the gas-phase dissociative ionization e⁻ + Al(O)Me → AlO + CH3⁺ + 2 e⁻ by B2GP-PLYP-D3(BJ)//ωB97X-D3(BJ) (remark: not checked against measurements) → thermochemical threshold Eth(0 K) 13.00 eV
c-Si, Sn_{Si}–N_{i}, charge +1, Cs symmetry, local vibrational mode: the 2nd highest of 3 by RPBE at r2SCAN's lattice (remark: the structure may be metastable in r2SCAN) → harmonic wavenumber for a supercell of 64 lattice sites with single-k-point sampling 779 1/cm
the reaction SiH2Br2* → SiHBr2* + H* on Si-terminated Mo3Si(110) by r2SCAN+rVV10//rev-vdW-DF2 (remark: the same calculation in rev-vdW-DF2 missed its lab check; it probably has a faster way to split; the top lies below the separated reactants or products) → forward activation barrier from the adsorbed reactant 0.17 eV, transition-state energy relative to the gas-phase reactant -1.61 eV
gaseous ClF, name: chlorine monofluoride by ωB97M-V without VV10//ωB97X-D3(BJ) → dipole moment μ 0.88 D
ThCr2Si2-type YIr2Si2 by RPBE (remark: not checked against measurements) → ħ²ω_p² (Drude, E ∥ a) 13.7 eV², cc component of the squared intraband plasma frequency, (ħω_p,cc)² 27.9 eV²
initially bare Si0.5Ge0.5(100), with buckled dimers (p(2×2)), after adsorbing 1.6 HF per nm², reaction HF(g) → HF(surface, split or whole), 1.23 nm² surface cell by RPA@PBEsol//r2SCAN+rVV10 (remark: r2SCAN+rVV10 missed its lab check on metals; one random arrangement of the alloy) → mean differential reaction energy over the range from zero to this coverage -2.50 eV
gaseous MoF6, name: molybdenum hexafluoride by ωB97M-V//ωB97X-D3(BJ) → ΔE_relax (cation, neutral geometry → cation geometry) -1.93 eV, energy of the relaxed anion relative to the anion at the neutral geometry -0.51 eV
gaseous RhFCl2⁺, quartet, cation of: dichlorofluororhodium by PBE0-D3(BJ)//ωB97X-D3(BJ) (remark: a ground state's spin is unsure) → electronic energy difference E(doublet) − E(quartet) 0.31 eV
Mo Σ7 (321)[-111] symmetric tilt GB (bcc) containing Re, Mo-site substitution, d = 2.0 Å from the GB plane, GB area per solute 0.93 nm² by r²SCAN (remark: this method missed its lab check) → ΔE_seg (bulk Mo substitutional reference, negative = exothermic segregation) -0.14 eV
an adlayer of IrCp on Ir(211), 1.82 nm² cell by RPBE//rev-vdW-DF2 (remark: not checked against measurements) → adlayer formation energy per adsorbate at 0.5/nm², with bulk Ir, gaseous CH4 and gaseous H2 as reference states 5.20 eV, adlayer formation energy per adsorbate at 1.1/nm², with bulk Ir, gaseous CH4 and gaseous H2 as reference states 5.28 eV, adlayer formation energy per adsorbate at 1.6/nm², with bulk Ir, gaseous CH4 and gaseous H2 as reference states 5.40 eV, adlayer formation energy per adsorbate at 2.2/nm², with bulk Ir, gaseous CH4 and gaseous H2 as reference states 5.61 eV, adlayer formation energy per adsorbate at 2.7/nm², with bulk Ir, gaseous CH4 and gaseous H2 as reference states 5.76 eV, adlayer formation energy per adsorbate at 3.3/nm², with bulk Ir, gaseous CH4 and gaseous H2 as reference states 6.02 eV
4H-SiC(000-1) with single-bilayer steps and hydrogen passivation everywhere but the reaction site, reaction SiH3* + H* → SiH2* + H2(g) (elimination from an adsorbed fragment; the group's H leaves with the other site's H) at an atom of a step's edge and the lower terrace's nearest (Si-SiH3 and C-H), 2.62 nm² surface cell by ωB97M-V//r2SCAN+rVV10 with a CCSD(T) cluster correction (remark: not checked against measurements) → reaction barrier 3.34 eV, reverse barrier height with respect to the products in their adsorbed state 2.55 eV
gas-phase negative ion formation via e⁻ + InH(NH2) → In(NH2) + H⁻ by ωB97M-V//ωB97X-D3(BJ) (remark: not checked against measurements) → thermochemical threshold Eth(0 K) 0.33 eV
the gas-phase dissociative electron attachment e⁻ + FeF(CO)4 → Fe(CO)4⁻ + F by PBE0-D3(BJ)//ωB97X-D3(BJ) (remark: not checked against measurements) → thermochemical threshold Eth(0 K) 1.47 eV
TiCl4-adsorbed fluorinated α-Al2O3(0001) slab with 5.1 terminal and 5.1 bridging F per nm², associative (non-dissociative) adsorption at 0.73 nm⁻² by r2SCAN+rVV10 → shortest Cl-Al bond length between adsorbate and surface 2.22 Å, shortest Ti-F bond length between adsorbate and surface 2.03 Å, largest Ti-Cl bond length change upon adsorption 0.358 Å
amorphous HfO2 with 6.7 OH per 100 Å² of surface, GeH4 adsorbed, supercell area 1.19 nm², p_gas = 10 Pa by transition-state theory on ωB97M-V//r2SCAN+rVV10 (remark: not checked against measurements; one patch of a glass that a learned potential made) → log10(equilibrium coverage) of the molecularly adsorbed species at 250 °C, as a fraction of sites and with reactions neglected -6.2
solid Ni(C7H14NS2)2 (C7H14NS2 has SMILES CCCCN(CC)C(=S)[S-]), 2 formula units per primitive cell of the P21/c molecular crystal by rev-vdW-DF2 → mean bond length ⟨d(Ni–S)⟩ 2.203 Å, smallest intermolecular S–H separation 2.67 Å, intermolecular d_min(H···H) 2.22 Å, smallest intermolecular S–C separation 3.48 Å, smallest intermolecular Ni–C separation 4.18 Å
orthorhombic Hf0.5Zr0.5O2(100) on amorphous SiO2, O atom (bonded to 2 Zr at 2.04 to 2.17 Å and 1 Hf at 2.15 Å; 2.4 Å from the defect's centre; 1.9 Å into the orthorhombic Hf0.5Zr0.5O2 from the interface) at interstitial H (charge -1; 0.4 Å into the amorphous SiO2 from the interface) in a stack by HSE (remark: one small model of the interface; the alloy is an ordered stand-in) → ground-state intrinsic atomic orbital charge q_IAO of O -0.80 e
polar Pca2₁ HfO2 with cation-site fractions of 3.12% Al and 3.12% Ta, zero pressure, one Hf30AlTaO64 SQS by r2SCAN+rVV10 → average low-frequency dielectric constant at constant strain 21.5, εa at fixed strain (static, long axis) 18.9, κ along b (static, fixed strain) 23.3, static dielectric tensor component ε33 at fixed strain, with 3 along the polar axis c 22.2
GaAs (F-43m), S on As's site at the Ga core of the Lomer edge dislocation, Burgers vector 1/2⟨110⟩, line along ⟨110⟩, glide plane (001), core structure: 5/7 ring, one defect per 16.0 Å of line by r²SCAN (remark: this method missed its lab check in Si; includes the potential of a charged line, which depends on the cell; the crystal between the cell's cores is strongly sheared) → binding energy to the dislocation (positive = attractive) at a Fermi level 0.24 eV above the VBM 1.07 eV, binding energy to the dislocation (positive = attractive) at a Fermi level 0.37 eV above the VBM 1.07 eV
Ga in place of one Si atom 0.6 Å below the Si-terminated hexagonal MoSi2(10-11) surface by rev-vdW-DF2 (remark: this method missed its lab check on pure metals) → formation energy of substitutional Ga at the Si site relative to GaH3(g) − 3/2 H2(g) and Si(s) -1.50 eV, solute segregation energy (zero at the corresponding site 4.5 Å deep, negative where this site is more stable) -0.51 eV
shorted BaTiO3 FeCAP (P4mm phase, (001) orientation) with RuO2-terminated SrRuO3(001) on both sides, 21 cation planes thick, ending in BaO, cubic perovskite SrRuO3 strained to fit the film, abrupt single-domain model, at the interface that the polarization points toward by r2SCAN+rVV10 (remark: not checked against measurements) → Ba(film)–Ru(electrode) contacts per unit interface area 25.4 per nm², closest Ba(film)···Ru(electrode) contact 3.41 Å, mean interfacial bond length between film Ba and electrode Ru 3.41 Å, Ba(film)–Sr(electrode) contacts per unit interface area 6.4 per nm², closest Ba(film)···Sr(electrode) contact 3.93 Å, mean interfacial bond length between film Ba and electrode Sr 3.93 Å
polar Pca2₁ ZrO2 containing Gd on 6.25% of cation sites together with compensating O-site vacancies on 1.56% of O sites, Zr30Gd2O63 SQS (one configuration), (001) film strained biaxially by -2%, collective polarization reversal, o-t-o path by r²SCAN (remark: not checked against measurements) → polarization switching barrier 30.4 meV per formula unit, energy difference between the reversed and initial states at fixed dopant positions 19.7 meV per formula unit, half the switched polarization along c 51.4 μC/cm²
second intermediate in the aqueous cleavage of the Ge-Ge bond of Ge(GeH3)(OH)2-GeH3 (a cluster model of germanium) by H3PO4, 3 further explicit waters, etchant at 1 mol/L, associative path; at this point: with the bond broken and a new group on the center by ωB97M-V/SMD//B3LYP-D4 → IAO-derived charge of the germanium center 1.35 e, IAO partial charge of the leaving germanium atom -0.31 e
bcc W Σ3 (112)[1-10] symmetric tilt grain boundary containing B solute, solute at its minimum-energy site, area per solute 0.74 nm² by r²SCAN → closest B-W separation at the solute atom 2.08 Å, Q_Bader(B solute) -1.30 e, atomic volume of the B solute (Voronoi) 9.8 Å³